Simulation summary

With rev-vdW-DF2, we obtain for the reaction Ru(cyclo[C(CHCH3)CHCHCHCH])(EtCp)* → Ru(EtCp)* + cyclo[C(CHCH3)CHCHCHCH]* on Ru(0001) (remark: this method puts whole depositions too far uphill) a reaction energy at infinite separation of the adsorbed species of -0.86 eV.
Calculations on a parallel bilayer of CdI2-type PbCl2 on InSe sliding from AbbA BcA to AbbA CaB stacking (stacking notation starts at the bottom, capitals mark anions, common in-plane lattice imposed on the layers) with DFT-LDA (remark: not checked against measurements) yield a lattice constant of 4.011 Å, a Δ(V_vac,top − V_vac,bottom) of -64.2 mV, a 2D switchable OOP polarization (half the absolute change in dipole moment per area) of 0.284 pC/m, a sliding barrier (out of AbbA CaB stacking) of 25.16 meV per unit cell, a sliding barrier per area (out of AbbA CaB stacking) of 1.805 meV/Å² and a sliding barrier (out of AbbA BcA stacking) of 14.73 meV per unit cell.
With LAK on r²SCAN geometries, we obtain for an O atom (bonded to 2 Ga and 1 Zn; 3.37 Å from the defect) at an O vacancy (charge 0; the missing O was bonded to 1 In, 1 Ga and 1 Zn; nearest metals Ga at 1.5 Å, Zn at 1.7 Å, In at 2.1 Å, Ga at 2.8 Å and Ga at 3.3 Å) in a-InGaZnO₄ (low density, 5.53 g/cc) (remark: such values missed their lab check; a learned potential made the glass) a ¹⁷O C_Q of -4.37 MHz.
Calculations on the (1 1 3) surface of CoSi₂ (fluorite-type, no reconstruction, stepped surface with (111) terraces ending in a full Si-Co-Si layer, edge termination ranked most stable by PBEsol at the midpoint of the chemical potential range, minimum coordination number 5 (on Si), 1 extra Si atom per period with respect to the crystal and its terraces) with LDA on rescaled PBEsol geometries (remark: not checked against measurements) yield an electron work function of 4.85 eV.